Simulation summary

Compound	Space group	System	Theory	Remark	Result
ordered Hf₀.₅Zr₀.₅O₂	Pc, No. 7	pair made of a C-on-O substitution and a C-on-O substitution, polar orthorhombic phase, Hf and Zr in alternate (001) planes, charge -2, on the O site with 2 Hf at 2.12 to 2.24 Å and 2 Zr at 2.15 to 2.26 Å and the O site with 2 Zr at 2.03 to 2.16 Å and 1 Hf at 2.13 Å, atom: C with 1 C at 1.52 Å, 2 Hf at 2.15 to 2.24 Å and 2 Zr at 2.16 to 2.29 Å, part of the defect	HSE06 ΔSCF on r2SCAN geometries	such values missed their lab check	core-level C 1s binding-energy shift (relative to C on O's site at charge -2) 1.63 eV
(0001)-oriented β-Si₃N₄ with surface concentrations of 6.0 × 10¹⁴ NH₂/cm² and 6.0 × 10¹⁴ NH/cm²	-	C atom (in C9H17N2Zr; bonded to H, 2 C and Zr; one of 5 alike) of the adsorbed product of the step N-H* + ZrCp(NMe2)3 → N-Zr(C5H5)(NMe2)2* + HNMe2, adsorbate coverage of 0.67 per nm²	r2SCAN ΔSCF on r2SCAN+rVV10 geometries	not checked against measurements; the product may have lower forms	core-level C 1s binding-energy shift (relative to C bonded to H, 2 C and Zr in gaseous ZrCp(NMe2)3) -0.88 eV; initial-state part of the C 1s shift (relative to C bonded to H, 2 C and Zr in gaseous ZrCp(NMe2)3) -0.14 eV; final-state (screening) part of the C 1s shift (relative to C bonded to H, 2 C and Zr in gaseous ZrCp(NMe2)3) -0.74 eV
4H-SiC	P6₃mc, No. 186	pair made of a P-on-C substitution and interstitial H, 4H polytype, charge 0, on the C site with 4 Si at 1.89 Å, atom: C with 4 Si at 1.86 to 1.89 Å, 2.3 Å from the defect	r2SCAN ΔSCF	such values missed their lab check	core-level C 1s binding-energy shift (relative to the same site in the perfect crystal) -0.37 eV; core-level C 1s binding-energy shift (relative to the mean over C's sites in the perfect crystal) -0.34 eV; initial-state part of the C 1s shift (relative to the same site in the perfect crystal) -0.34 eV; final-state (screening) part of the C 1s shift (relative to the same site in the perfect crystal) -0.03 eV
hydroxylated monoclinic HfO2(-111), with 2.3 terminal OH and 2.3 bridging OH per nm²	-	C atom (in C12H27HfO3; bonded to 3 H and C; one of 9 alike) of the adsorbed product of the step O-H* + Hf(OtBu)4 → O-Hf(OtBu)3* + tBuOH, coverage 0.76 per nm²	r2SCAN ΔSCF on r2SCAN+rVV10 geometries	not checked against measurements; the product may have lower forms	core-level C 1s binding-energy shift (relative to C bonded to 3 H and C in gaseous Hf(OtBu)4) 0.17 eV; initial-state part of the C 1s shift (relative to C bonded to 3 H and C in gaseous Hf(OtBu)4) 0.92 eV; final-state (screening) part of the C 1s shift (relative to C bonded to 3 H and C in gaseous Hf(OtBu)4) -0.75 eV
MgO(111) after surface hydroxylation, with 13.1 OH/nm² in bridging positions	-	C atom (in C6H6N; bonded to N and 2 C) of the adsorbed product of the step OH* + aniline → NHPh* + H2O, adsorbate coverage of 1.09 per nm²	r2SCAN ΔSCF on r2SCAN+rVV10 geometries	not checked against measurements; the product may have lower forms	core-level C 1s binding-energy shift (relative to C bonded to N and 2 C in gaseous aniline) -2.92 eV; initial-state part of the C 1s shift (relative to C bonded to N and 2 C in gaseous aniline) -1.77 eV; final-state (screening) part of the C 1s shift (relative to C bonded to N and 2 C in gaseous aniline) -1.15 eV
am-SiO₂ with a surface concentration of 4.1 Si-CH₃ moieties per nm²	-	C atom (in a molecule with no bond to the surface; bonded to H and 2 N) of intact adsorbed imidazole, adsorbate coverage of 0.69 per nm²	r2SCAN ΔSCF on r2SCAN+rVV10 geometries	not checked against measurements; one small patch, and a learned potential made the glass	core-level C 1s binding-energy shift (relative to C bonded to H and 2 N in gaseous imidazole) -1.39 eV; initial-state part of the C 1s shift (relative to C bonded to H and 2 N in gaseous imidazole) -0.42 eV; final-state (screening) part of the C 1s shift (relative to C bonded to H and 2 N in gaseous imidazole) -0.97 eV
distorted, bare (100) slab of cubic TaN	-	C atom (in C4F2; bonded to C, and to N and 2 Ta of the surface) of reacted hexafluorobutadiene (split into C4F2 (on N and Ta) and 4 × F (on Ta)), adsorbate coverage of 0.65 per nm²	r2SCAN ΔSCF on r2SCAN+rVV10 geometries	not checked against measurements; the thin slab distorts; the surface is metastable, as it has a lower form; the slab is probably too thin, so it may be 0.4 eV off; other products may be lower	core-level C 1s binding-energy shift (relative to C bonded to 2 F and C in gaseous C4F6, after adding the adsorbate-free surface's work function) -8.50 eV; initial-state part of the C 1s shift (relative to C bonded to 2 F and C in gaseous C4F6, after adding the adsorbate-free surface's work function) -4.99 eV; final-state (screening) part of the C 1s shift (relative to C bonded to 2 F and C in gaseous C4F6, after adding the adsorbate-free surface's work function) -3.51 eV
SiO₂ on the {0001} faces of 4H-SiC (structural model 3)	-	C atom (bonded to 1 F at 1.43 Å and 3 Si at 1.89 to 1.91 Å; bonded to the added F; 0.7 Å into the 4H-SiC from the interface at the C face (000-1) of 4H-SiC) at a C dangling bond (backed by three Si) with added F (charge 0; at the interface at the C face (000-1) of 4H-SiC) in a stack	HSE06 ΔSCF	atoms' shifts narrowly missed their lab check; one small model of the interface	core-level C 1s binding-energy shift (relative to the mean line inside the 4H-SiC without the defect) 2.19 eV